Simulation summary

Crystal & System & Functional & Remark & Result \\
\hline
Ru(C5H5)2 adsorbed on the clean Ru(0001) surface & intact molecule, surface coverage 0.99 nm^-2 & r2SCAN+rVV10 & partly dissociated, with a bond stretched by over 18% & maximum adsorption-induced Ru–C bond length change 2.536 angstrom; maximum adsorption-induced C–H bond length change 0.054 angstrom \\
Ru(C5H5)2 adsorbed on the clean Mo(110) surface & intact molecule, surface coverage 0.89 nm^-2 & r2SCAN+rVV10 & partly dissociated, with a bond stretched by over 18% & maximum adsorption-induced Ru–C bond length change 2.529 angstrom; largest-magnitude change in C-C bond length on adsorption (signed) 0.117 angstrom; maximum adsorption-induced C–H bond length change 0.024 angstrom \\